Computed values

At the r²SCAN level, Tm4RhIn (space group F-43m) shows a ħω_p (intraband, unscreened) of 1.08 eV, a lowest plasmon excitation energy of 13.03 eV, a plasmonic figure of merit −ε′/ε″ at 633 nm of 0.05, an absorptance averaged over the solar spectrum in the opaque limit of 43 %, a luminous transmittance T_lum for a 10 nm thin film of 27 % and an average interband ε₂ between 800 and 2500 nm of 43.